{"formula": "gaseous Pt(OH)(hfac)", "case": "name: (hexafluoroacetylacetonato)(hydroxo)platinum", "xc": "ωB97M-V without VV10//ωB97X-D3(BJ)", "remark": "not checked against measurements", "mean static electronic polarizability [Å³]": 17.3}
{"formula": "a-InGaO (In:Ga = 1:5)", "case": "O atom (neighbours Ga at 1.80 Å (which has 4 O), Ga at 1.92 Å (5 O), In at 2.10 Å (5 O); 2.4 Å from the defect) at an O vacancy holding one H (charge -1; as H on metal; the missing O was bonded to 1 In and 2 Ga; nearest metals Ga at 1.6 Å, In at 1.7 Å, Ga at 2.2 Å, Ga at 3.3 Å and In at 3.4 Å)", "xc": "LAK on r²SCAN geometries", "remark": "such values missed their lab check; a learned potential made the glass; metals trap two of the electrons, and in HSE06 such forms are almost never as stable as charge +1; includes a lasting rearrangement of the glass", "quadrupole coupling C_Q of ¹⁷O [MHz]": 4.88, "field-gradient asymmetry η": 0.85}
{"formula": "Al(CH3)I2* → Al(CH3)I* + I* on Mo(110)", "xc": "harmonic transition-state theory on rev-vdW-DF2", "remark": "this method missed its lab check on barriers; a bond is so stretched that an adsorbate may be little more than its pieces; a pose with a barely broken bond is lower", "log10 of the forward rate constant in s⁻¹ (200 °C)": 10.7, "log10 of the forward rate constant in s⁻¹ (300 °C)": 11.0, "log10 of the forward rate constant in s⁻¹ (400 °C)": 11.2}
{"formula": "180° polarization domain wall on (21-30) in wurtzite-structure CuI", "case": "an IDB* with a kink every 2½ cells, whose step moves those kinks", "xc": "HSE06 on r²SCAN+rVV10 geometries", "remark": "not checked against measurements; the functionals may have ended in unlike forms of the wall; a lower form on the path isn't counted", "wall energy [mJ/m²]": 87.3}
{"formula": "Si-O bond cleavage of Si(OH)3-OH by aqueous OH⁻", "case": "4 further explicit waters, etchant at 1 mol/L, associative path", "xc": "r²SCAN-D4/SMD//B3LYP-D4", "remark": "this method missed its lab check; the change with temperature is unreliable", "log10 of the Eyring rate per bond in s⁻¹ (80 °C, 1 mol/L of etchant)": 5.3}
{"formula": "aqueous-phase rupture of the Si–H bond of SiF3-H by the HF2⁻ anion, with the NH4⁺ cation", "case": "3 further explicit waters, etchant at 1 mol/L, its parts already together, an alternative to the lowest path found, associative path", "xc": "PBE0-D3(BJ)/SMD//B3LYP-D4", "remark": "this method missed its lab check; rough, as a constrained structure stands in for a saddle", "Gibbs energy barrier at 25 °C (largest rise from the reactants or any minimum reached first) [kJ/mol]": 34.3}
{"formula": "the reaction AlCpI2* → AlCpI* + I* on Al/Co-terminated CoAl(110)", "xc": "harmonic transition-state theory on rev-vdW-DF2", "remark": "this method missed its lab check on barriers; close to its periodic image, so may depend on the cell's size", "log10 of the reaction probability per collision from the gas (300 °C)": 0.0}
{"formula": "BN", "sg": "F-43m", "case": "Fe interstitial (Fe(i)), charge +1, 1 unpaired electron, no free-carrier scattering, 1e20 defects/cm³", "xc": "HSE06 (partly with r²SCAN force constants) + T-matrix and Boltzmann transport", "remark": "the same calculation in r2SCAN missed its lab check on dopants that give free carriers; the defect's scattering is probably a little low; leaves out scattering by the defect's spin or reorientation; from a small supercell, whose images affect the defect strongly; rough, as a distortion around the defect is nearly unstable", "mean phonon-defect scattering rate from the force-constant change alone (3 THz) [ns⁻¹]": 7.4, "mean phonon-defect scattering rate from the force-constant change alone (4 THz) [ns⁻¹]": 48, "mean phonon-defect scattering rate from the force-constant change alone (6 THz) [ns⁻¹]": 390, "mean phonon-defect scattering rate from the force-constant change alone (8 THz) [ns⁻¹]": 430, "mean phonon-defect scattering rate from the force-constant change alone (12 THz) [ns⁻¹]": 220, "mean phonon-defect scattering rate from the force-constant change alone (16 THz) [ns⁻¹]": 170}